Computed values

compound  symmetry  theory  computed band-gap energy [eV]
cesium lead sulfide Cs₂PbS₃  Cmcm  HSE  1.28